La$_{3}$SnO [Pm$\bar{3}$m] / PBEsol / softest optical mode frequency at q = 0 (negative if unstable) 96.26 cm^-1